compound & symmetry & theory & volume [Å³ per atom] \\
\hline
chalcopyrite GaAlAs$_{2}$ & I-42d & r2SCAN & 22.8 \\
As1 Mo2 P2 & Cm & PET-MAD-S 1.6 (machine-learned potential) & 16.2 \\
Ta8 Ti1 & I4/mmm & PET-OMat-S (machine-learned potential) & 18.1 \\
Sn3GeCSi7 & Cm & PET-OMat-S (machine-learned potential) & 21.5 \\
C2 Cu3 Ga1 La2 Os4 & I4mm & r2SCAN & 15.6 \\
Sc8 Se3 Si4 Te1 & R-3m & PET-OMat-S (machine-learned potential) & 21.3 \\
Br1 H1 Hf1 Te1 & R3m & PET-OMat-S+D3(BJ) (machine-learned potential) & 20.0 \\
H2 S3 Se1 V2 & Pm & rev-vdW-DF2 & 13.6 \\
CsKMgCdSb2 & Pmm2 & SCAN & 34.8 \\
Pt1 Rh2 & P-3m1 & TM & 14.2 \\
Ta2Co5NiAl4 & I4/mmm & r2SCAN & 12.2 \\
Ba2 Cd6 N6 Sr1 & P-31m & PBEsol & 17.1 \\
Co3 Ni1 Ta1 Zr1 & R3m & PET-OMat-S (machine-learned potential) & 13.2 \\
S4 Ta1 Te2 W2 & Cm & r2SCAN+D3(BJ) & 21.0 \\
Mg1 Nd2 Ni2 & P4/mbm & PET-OMat-S (machine-learned potential) & 21.9 \\
Ta2Nb3Ge & Cmmm & r2SCAN & 17.5 \\